Calculated properties

At the HSE12s level, Pt substituting for Ir (14-fold site) in Ir<sub>4</sub>Zr<sub>3</sub> in R-3 (substituted fraction x = 1/16) shows a D(E) averaged from about 0.4 eV below to about 0.4 eV above E<sub>F</sub> of 0.463 states/eV per atom.

At the vdW-DF3-opt2 level, BaGe<sub>2</sub>Ru<sub>2</sub> in Fddd shows a D(E) averaged from about 0.4 eV below to about 0.4 eV above E<sub>F</sub> of 0.355 states/eV per atom.

According to r²SCAN, a neutral K interstitial in Rb2K2OBr2 in I4/mmm (35-atom cell) has a maximum change in position of a host atom of 0.490 Å.

At the GGA-PBEsol level, a (100)-oriented surface of Co<sub>3</sub>Pd in I4/mmm (7.2-Å-thick slab) shows a surface energy σ of 2.52 J/m^2.